First-principles data

| formula | symmetry | case | functional | remark | result |
|---|---|---|---|---|---|
| conversion of surface-bound CH3OH to surface-bound CH3O and one H adatom on Rh(111) with acac preadsorbed at an areal density of 1.3 nm⁻² | - | 1.57 nm² cell, acac: acetylacetonate | RPBE//rev-vdW-DF2 | not checked against measurements | reaction energy with each species adsorbed separately 0.24 eV |
| ScAl7N8 | Cm | Re on Al's site, an ordered alloy, on the 2a site with 4 N neighbours at a mean 1.91 Å | DFT (r2SCAN) | - | Bader charge of the Re atom in charge state +4 2.41 e; Bader charge of the Re atom in charge state +3 2.19 e; Bader charge of the Re atom in charge state +2 1.99 e |
| YAl3N4 | No. 8 | cadmium incorporated on the yttrium sublattice, an ordered alloy, in the growth that favours it most, with chemical potentials relative to the elements of 0 eV for Cd and -2.89 eV for Y | r²SCAN with HSE06 band edges | the host itself is unstable; the chemical potentials are unsure; not checked against measurements | defect formation energy ΔH_D,q (q = +2, E_F = E_V) 0.64 eV; defect formation energy ΔH_D,q (q = 0, E_F = E_V) 1.57 eV; defect formation energy ΔH_D,q (q = -1, E_F = E_V) 2.79 eV; defect formation energy at mid-gap 0.94 eV |
| aqueous cleavage of the Si-H bond of SiH(CH3)2-H (a cluster model of hydrogen-rich SiC or SiCO) by water | - | 3 further explicit waters, in pure water, direct path with no adduct | ωB97M-V/SMD//B3LYP-D4 | this method missed its lab check | Gibbs free energy of association of the separated reactants into the reactant complex at 25 °C 21.6 kJ/mol; Gibbs energy of the activated complex minus that of the isolated reactants at 25 °C (Si–O formation and Si–H rupture with 4-fold hydrogen transfer) 149.4 kJ/mol; Gibbs free energy of the product complex relative to the separated reactants at 25 °C -56.4 kJ/mol |